First-principles data

## β-MoSi₂ (P6₂22), Crᵢ defect, each chemical potential set to the energy per atom of the pure element
rev-vdW-DF2 with HSE06 band edges results
remark: an unsure finite-size correction; a lower state may be missing; not checked against measurements
formation energy with the Fermi level at midgap: 5.97 eV
preferred defect charge q with the electron chemical potential at mid-gap: -1 e